DFT results

## Sb2SeS2, atomically thin sheet, strained +3% along both in-plane axes
r²SCAN results
directionally averaged hole effective mass (harmonic mean): 0.818 m_0
elastic strain energy: 7.675 meV atom⁻¹
mean in-plane stress (σxx + σyy)/2 (negative in compression): 0.935 N/m

## Cs2LiYI6 (#225), -1% uniaxial strain parallel to [110]
PBEsol results
remark: doubtful
directionally averaged hole effective mass (harmonic mean): 0.824 m_0

## Zr3SiO8 (#121)
AM05 results
directionally averaged hole effective mass (harmonic mean): 2.073 m_0

## Ga3AlPAs3 (#156), ε_biax = -1% in the (10-10) plane
r²SCAN results
directionally averaged hole effective mass (harmonic mean): 0.220 m_0
elastic strain energy: 2.560 meV atom⁻¹
⟨σ∥⟩ (tension positive): -1.753 GPa

## C3H5N9 (#2)
rVV10 results
remark: doubtful
directionally averaged hole effective mass (harmonic mean): 5.446 m_0

## MgSnSeTe (#186), in the unit cell of CdSnSeTe
rev-vdW-DF2 results
directionally averaged hole effective mass (harmonic mean): 0.468 m_0

## CCl3F3Si (#12), under 2 GPa
LDA results
directionally averaged hole effective mass (harmonic mean): 1.838 m_0

## CuAgC4N6 (#38), ε_biax = -1% in the (001) plane
PBEsol results
remark: doubtful
directionally averaged hole effective mass (harmonic mean): 2.955 m_0

## MgTe (#164)
rev-vdW-DF2 results
directionally averaged hole effective mass (harmonic mean): 0.378 m_0
G_VRH: 8.61 GPa
modulus of elasticity (Hill average): 22.69 GPa
C11: 47.60 GPa
C12: 26.68 GPa

## La4SeS3O4 (#8), under 4 GPa
r²SCAN results
remark: doubtful
directionally averaged hole effective mass (harmonic mean): 0.854 m_0

## MgGeP2 (#122), ε_biax = +3% in the (001) plane
MGGAC results
directionally averaged hole effective mass (harmonic mean): 0.354 m_0
median of the energy distribution of optical transitions: 5.309 eV

## InSeO3F (#2)
AM05 results
directionally averaged hole effective mass (harmonic mean): 2.632 m_0

## MgGeN2 (Cm)
TPSS results
remark: doubtful
directionally averaged hole effective mass (harmonic mean): 1.344 m_0

## ScCuSe2 (R-3m)
GLLB-SC results
directionally averaged hole effective mass (harmonic mean): 0.445 m_0

## Sr2NH (#227), in the unit cell of Sr2NF
vdW-DF-cx results
directionally averaged hole effective mass (harmonic mean): 4.195 m_0

## HfTiSi2C4 (#156)
r2SCAN-L results
directionally averaged hole effective mass (harmonic mean): 1.379 m_0
median of the energy distribution of optical transitions: 3.846 eV

## Mg4HgPbSe4Te2 (#8), ε_biax = -3% in the (010) plane
PBEsol results
directionally averaged hole effective mass (harmonic mean): 1.104 m_0
elastic strain energy: 5.129 meV atom⁻¹
⟨σ∥⟩ (tension positive): -0.814 GPa

## Zr4Fe2Pt2SbAs3 (C2), -4.5% biaxial strain in the (100) plane, other dimensions held
PBEsol results
directionally averaged hole effective mass (harmonic mean): 1.276 m_0
elastic strain energy: 94.77 meV atom⁻¹
⟨σ∥⟩ (tension positive): -20.59 GPa

## C6H10S2 (#14), ε_biax = +0.75% in the (001) plane
r2SCAN+D3(BJ) results
directionally averaged hole effective mass (harmonic mean): 1.514 m_0

## AgAlSiTe4 (#82)
WC results
remark: doubtful
directionally averaged hole effective mass (harmonic mean): 0.288 m_0

## C12H4F4Br2O2 (P-1)
rVV10 results
directionally averaged hole effective mass (harmonic mean): 2.616 m_0
G_VRH: 4.32 GPa
modulus of elasticity (Hill average): 11.65 GPa
ν (Hill average): 0.349

## gamma-TeO2
rVV10 results
remark: doubtful: it relaxed to a cell whose proportions differ from the given one's by over 8%
directionally averaged hole effective mass (harmonic mean): 2.592 m_0

## W2Mo2SSe7 (#156), biaxially strained by +1.5% in the (0001) plane, cell otherwise fixed
LDA results
remark: doubtful: the gap is so narrow that the bands may be inverted
directionally averaged hole effective mass (harmonic mean): 1.088 m_0

## hexagonal SrNiO3 (#194), +1.5% uniaxial strain parallel to [1-100]
PBEsol results
remark: doubtful
directionally averaged hole effective mass (harmonic mean): 3.319 m_0

## C4H10Se (#4), under 1 GPa
r2SCAN+D3(BJ) results
directionally averaged hole effective mass (harmonic mean): 3.385 m_0

## In3GaTeSe3 (#160)
PBEsol+D3(BJ) results
remark: doubtful: the gap is so narrow that the bands may be inverted
directionally averaged hole effective mass (harmonic mean): 0.125 m_0

## Sr2BiAsO2Te3 (#8)
mTASK results
directionally averaged hole effective mass (harmonic mean): 0.247 m_0

## ZrHgS2 (R-3m)
r²SCAN results
directionally averaged hole effective mass (harmonic mean): 0.942 m_0

## RbZnP (#187)
optB88-vdW results
directionally averaged hole effective mass (harmonic mean): 0.234 m_0
G_VRH: 31.83 GPa
modulus of elasticity (Hill average): 78.19 GPa
C11: 110.4 GPa
C12: 31.92 GPa

## Ba4MgO5 (#87)
SCAN+rVV10 results
remark: doubtful
directionally averaged hole effective mass (harmonic mean): 0.998 m_0

## C13H10N4S5 (#5)
r2SCAN+D3(BJ) results
directionally averaged hole effective mass (harmonic mean): 3.693 m_0

## ScGa3C3 (#194)
r2SCAN+rVV10 results
directionally averaged hole effective mass (harmonic mean): 0.365 m_0